First-principles data

an O vacancy with added NH near the interface of orthorhombic HfO2(100) on amorphous SiO2, 0.3 Å into the orthorhombic HfO2 from interface 1 | hybrid DFT (HSE06) (remark: one site in one model; this method missed its lab check) | isotropic O-17 hyperfine coupling constant of the atom with the largest spin density, charge state +1 -66.9 MHz
Ga-Zn-O in the amorphous phase (Ga:Zn at. ratio 2:1), O atom (bonded to 3 Ga; 2.93 Å from the defect) at an O vacancy holding two H (charge +2; as one H on metal and a hydroxyl; the missing O was bonded to 2 Ga and 1 Zn; nearest metals Ga at 1.8 Å, Ga at 1.9 Å, Zn at 3.2 Å, Ga at 3.4 Å and Ga at 3.5 Å) | LAK on r²SCAN geometries (remark: such values missed their lab check; a learned potential made the glass) | NQCC C_Q for ¹⁷O 4.68 MHz
diffusion of the interstitial H along the Σ3 (112)[1-10] symmetric tilt grain boundary in CsCl-type RuAl | DFT-PBEsol (remark: not checked against measurements) | E_m along [1-10] 0.53 eV | E_m along [11-1] 0.58 eV | migration barrier along the easiest direction, referenced to bulk 0.34 eV | migration barrier in the easiest direction minus the bulk's, plus the segregation energy -0.01 eV
antipolar orthorhombic (Pbca) HfO2 with Al on 12.5% of the cation sites and compensating vacancies on 3.12% of the O sites, clamped to the polar phase's (001) plane at -2% biaxial strain, in its own lowest orientation, one quasi-random Hf28Al4O62 cell | r²SCAN+rVV10 | ECN(Al) 5.3 | average bond length of Al 1.929 Å | ECN(Hf) 6.6 | average bond length of Hf 2.113 Å | ECN(O) 3.3 | average bond length of O 2.084 Å
short-circuited Au(001)/KNbO3(001)/Au(001) capacitor with a tetragonal P4mm film, 16-cation-plane film with NbO2 bottom and KO top terminations, fcc Au electrodes matched to the film in-plane lattice, sharp interfaces, single domain, P pointing to the top interface after spontaneously switching from the opposite state, planes counted from the bottom interface | r²SCAN+rVV10 (remark: not checked against measurements) | DOS at the Fermi level in cation layer 1 0.024 per eV per cation | DOS at the Fermi level in cation layer 2 0.00099 per eV per cation | DOS at the Fermi level in cation layer 3 0.0022 per eV per cation | DOS at the Fermi level in cation layer 4 1.7e-05 per eV per cation | DOS at the Fermi level in cation layer 5 0.00016 per eV per cation | DOS at the Fermi level in cation layer 6 7.3e-07 per eV per cation
F on O's site in amorphous In-Ga-Zn oxide (In:Ga:Zn = 2:1:2), at an O site originally bonded to Zn at 1.98 Å, In at 2.08 Å, In at 2.09 Å | HSE06 (relaxed in HSE06) (remark: a learned potential made the glass; not checked against measurements; one site in one model) | Fermi level, counted upwards from the conduction band minimum, at which the ion takes two electrons and parts into a neutral O vacancy and a distant ion (charge +1) 0.55 eV
α-quartz SiO2 [P3221, #154], Li–Ga complex (Li(i)–Ga(Si)), energetically preferred configuration in each charge state | HSEsol (remark: not checked against measurements) | (+1/0) level relative to the valence band maximum 0.31 eV | rate of change with pressure of E_T − E_V for the (+1/0) level 23 meV/GPa | d(E_C − E_T)/dp, +1/0 level 81 meV/GPa
aqueous cleavage of the Si-H bond of SiH-H on an edge of a ten-atom cage cut from silicon and capped with H, as on a (100) face (a cluster model of silicon) by OH⁻ with N(CH3)4⁺, with 3 extra waters treated explicitly, 1 mol L⁻¹ preassembled etchant, via an associative path other than the lowest path identified | ωB97M-V/C-PCM//B3LYP-D4 (remark: this method missed its lab check) | Gibbs free energy of activation ΔG‡ at 25 °C for the greatest climb from the reactants or any previously reached minimum 63.1 kJ/mol